Computed values

Calculations on CrMo₂WC₄ (space group Cm, #8) with r2SCAN yield a volume of 9.9 Å³ per atom. Calculations on Cu₆Ir (space group R-3m, #166) (+0.5% uniaxial strain along [0001]) with PET-MAD-S 1.6 (machine-learned potential) yield a volume of 12.1 Å³ per atom. Calculations on HfAuZn4 (space group P6/mmm) with r2SCAN yield a formation energy of -0.24 eV per atom. Calculations on Cd₃HgSe₂Te₂ (space group R3m, #160) (-2% biaxial strain in the (10-10) plane) with Stillinger-Weber (force field) yield a volume of 30.0 Å³ per atom. With PBEsol, we obtain for MgSn₃S₄ (space group Pm-3m, #221) a Poisson's ratio (Hill average) of 0.279, a longitudinal speed of sound in a polycrystal of 4.759 km/s, a transverse speed of sound in a polycrystal of 2.634 km/s and an elastic Debye temperature of 309.9 K. With PBEsol, we obtain for Ag₂SrBaSb₂ (space group P-3m1, #164) a volume of 28.8 Å³ per atom. Calculations on NiCaSi₃ (space group Cmmm, #65) with PBEsol yield an elastic Debye temperature of 571.8 K. With LAK, we obtain for TiGeO₄ (space group Cm, #8) a formation energy of -2.59 eV per atom. With LDA, we obtain for C10H34N4Li2O22P4 (space group P-1) (remark: doubtful: it includes the strain energy of another functional's geometry) a formation energy of -1.14 eV per atom. Calculations on Cd₃Pb₂SeTe₄ (space group I4mm, #107) with r2SCAN yield a lattice constant a of 4.430 Å, a lattice constant c of 30.56 Å, a density of 7.426 g/cm³, a mean distance to the nearest neighbour of 2.959 Å, a shortest distance from Te to its first shell of neighbours of 2.864 Å and a longest distance from Te to its first shell of neighbours of 3.252 Å. Calculations on NbTaCaBaO₆ (space group F-43m, #216) (+2% uniaxial strain along [001]) with HISS+SOC yield a calculated band gap of 0.00 eV. With SCAN, we obtain for WTaO₄ (space group Pmn2₁, #31) a density of states within about 0.4 eV of the Fermi level of 0.312 states/eV per atom. With vdW-DF2, we obtain for Ge5Si10C (space group P3m1) (remark: doubtful: it includes the strain energy of another functional's geometry) a formation energy of 0.21 eV per atom. With PBEsol, we obtain for TiAlAgSe₄ (space group I-4, #82) a formation energy of -0.67 eV per atom. With r2SCAN, we obtain for InScY₂N₄ (space group Pmmm, #47) a mean electron effective mass of 0.26 electron masses. Calculations on NiCo₂Fe₅ (space group P4/mmm, #123) with PBEsol yield a density of 8.577 g/cm³, a mean distance to the nearest neighbour of 2.425 Å, a lattice constant a of 5.610 Å and a lattice constant c of 5.607 Å. Calculations on PtNiTa (space group C2/m, #12) with r2SCAN yield a shortest distance from Ta to its first shell of neighbours of 2.506 Å and a longest distance from Ta to its first shell of neighbours of 2.825 Å. Calculations on Hf3Mo2Se9Te (space group P3m1) with r2SCAN+rVV10 yield a formation energy of -1.03 eV per atom. With r2SCAN, we obtain for TiCrB4 (space group P6/mmm) a density of states within about 0.4 eV of the Fermi level of 0.443 states/eV per atom. With PBEsol, we obtain for BaSr2Hg4 (space group Immm) (-4.5% biaxial strain in the (001) plane, other dimensions held) a density of states within about 0.2 eV of the Fermi level of 0.690 states/eV per atom, an energy relative to the unstrained cell of 29.59 meV/atom and a mean in-plane stress, positive in tension of -3.732 GPa. Calculations on C2Cl4N3P (space group Cmcm) (+1.5% biaxial strain in the (010) plane) with r2SCAN+D3(BJ) yield a calculated smallest direct gap of 3.992 eV. Calculations on MoKRbCl₄Br₂ (space group C2, #5) (-2.4% uniaxial strain along [001]) with r2SCAN yield a largest spin moment on one atom of 1.500 μB, an energy relative to the unstrained cell of 1.103 meV/atom and a uniaxial stress, positive in tension of -0.497 GPa. Calculations on IrFe₃Si₄ (space group R3, #146) with PBEsol+SOC yield a density of states within about 0.2 eV of the Fermi level of 0.717 states/eV per atom, a largest spin moment on one atom of 0.417 μB and a largest orbital moment on one atom, in size of 0.004 μB. Calculations on Mn2Co4SiGe (space group P4/mmm) (-2% biaxial strain in the (001) plane) with r2SCAN yield a strain normal to the (001) plane of 2.297 %.